Simulation summary

When Al migration along the hcp Ru (112̄4)[11̄00] symmetric tilt GB is calculated with RPBE (remark: the same calculation in r2SCAN missed its lab check), the solute segregation energy from the preferred site in bulk ruthenium (negative for binding) is -0.50 eV.